Task: estimate the PBEsol result for cubic CoAl (P213, no. 198) ((111)-plane biaxial strain: +3.6%, cell clamped out of plane).
Answer: mean distance to the nearest neighbour 2.412 Å, shortest distance from Al to its first shell of neighbours 2.385 Å and longest distance from Al to its first shell of neighbours 2.925 Å

Q: What does r2SCAN+D3(BJ) give for Mo3VSe8 (Pmm2) (+3% shear strain between [001] and [010])?
A: The mean distance to the nearest neighbour is 2.505 Å, the shortest distance from Se to its first shell of neighbours is 2.469 Å and the longest distance from Se to its first shell of neighbours is 2.530 Å.

Task: estimate the PBEsol result for KLaAu4O8 (I-4) (on the lattice of RbLaAu4O8).
Answer: mean distance to the nearest neighbour 2.094 Å and mean distance from the K site to its 8 nearest neighbours 2.757 Å

Task: estimate the PBE+D3(BJ) result for orthorhombic VAsCl (Amm2, no. 38) (uniaxial [001] strain of -2.4%, laterally clamped).
Answer: mean distance to the nearest neighbour 2.461 Å, shortest distance from Cl to its first shell of neighbours 2.359 Å and longest distance from Cl to its first shell of neighbours 2.382 Å

Task: estimate the PBEsol result for a sheet of Sb2Te3 (+6% biaxial strain in its plane).
Answer: mean distance to the nearest neighbour 3.065 Å, height between the outermost atoms 6.892 Å, shortest distance from Sb to its first shell of neighbours 3.036 Å and longest distance from Sb to its first shell of neighbours 3.181 Å

Q: What does PBEsol give for orthorhombic Ti2SiGe (Pmmm, no. 47) (shear strain of +1.5% between the [010] and [001] directions)?
A: The mean distance to the nearest neighbour is 2.616 Å, the shortest distance from Ti to its first shell of neighbours is 2.616 Å and the longest distance from Ti to its first shell of neighbours is 2.897 Å.

Task: estimate the PBEsol result for trigonal GaB3As2Sb2 (P3m1, no. 156) (uniaxial [0001] strain of +1.6%, laterally clamped).
Answer: mean distance to the nearest neighbour 2.191 Å, shortest distance from As to its first shell of neighbours 2.098 Å and longest distance from As to its first shell of neighbours 2.359 Å

Task: estimate the PBEsol result for matlockite-type SrFBr (shear strain of +3.6% between the [001] and [110] directions).
Answer: mean distance to the nearest neighbour 2.705 Å, shortest distance from F to its first shell of neighbours 2.481 Å and longest distance from F to its first shell of neighbours 2.509 Å